- the reaction SiI2CH3* → SiICH3* + I* on Si-terminated HfSi(210) (axes b < c < a): rev-vdW-DF2 (remark: not checked against measurements) reaction energy (each species adsorbed separately) -0.12 eV
- amorphous Ta2O5, reaction Ta-O + HCl → Ta-Cl + H-O of one molecule with one Ta-O bond, mean over 3 typical bonds: rev-vdW-DF2 on r2SCAN+rVV10 geometries (remark: the same calculation in r2SCAN+rVV10 missed its lab check on reaction energies; a learned potential made the glass; the search is unsure in glasses with a metal; many such bonds gave no path; at some sites the attacked bond doesn't fully break) reaction energy (from the free gas and the empty glass, negative if favourable) 1.27 eV
- reaction Si2H6* → 2 SiH3* on Ru(10-15) precovered with 2.4 Me-amd per nm², 1.69 nm² cell, Me-amd: N,N'-dimethylacetamidinate: RPBE//rev-vdW-DF2 (remark: not checked against measurements; an adsorbate has partly split; an adsorbed state may be short-lived; it may split as it lands) reaction energy (each species adsorbed separately) -1.23 eV
- the reaction Ni(C2H5)Cl* → Ni(C2H4)Cl* + H* on Al-terminated NiAl(100): r2SCAN+rVV10//rev-vdW-DF2 (remark: this method puts whole depositions too far uphill) reaction energy (each species adsorbed separately) -0.30 eV
- H/InN(0001), with the reaction site excluded from the H coverage, reaction OH* + H* → H2O(g) (recombinative desorption) at two neighbouring top atoms (In-OH and In-H), H-covered to 0.75 monolayer, 1.30 nm² periodic surface cell: rev-vdW-DF2//r2SCAN+rVV10 (remark: not checked against measurements; the surface rearranged as it relaxed) reaction energy (to the separated products) 1.00 eV
- Br-terminated Si(100)-(2×1), one Br per dimer atom, etch step (*Si)2SiBr2 + HBr(g) → (*Si)SiBr3 + *SiH (HBr breaking the Si-Si back bond; once the site has reacted with 1 Br2), surface unit cell of 1.18 nm²: rev-vdW-DF2//r2SCAN+rVV10 (remark: not checked against measurements; includes the strain of a crowded layer; one ligand starts as a bridge to another atom; other bonds change too) reaction energy (from the separated reactants to the product) 0.38 eV, reaction energy (from the separated reactants to the product, at the best site found) -0.27 eV
- bare bixbyite In₂O₃(111) surface, ligand transfer O* + MoF6 → O-MoF5* + F*, which hands F to a top In atom (originally bonded to 5 O), surface unit cell of 1.78 nm²: HSE06-D3(BJ)//r2SCAN+rVV10 (remark: not checked against measurements; a halogen has also taken the site of a surface O) reaction energy (from the separated reactants to the product, at the best site found) -3.64 eV
- the reaction CHCHCHCHCHCH* → CHCHCHCHCHC* + H* on Pt(111): optB88-vdW//rev-vdW-DF2 (remark: not checked against measurements) reaction energy (each species adsorbed separately) 0.03 eV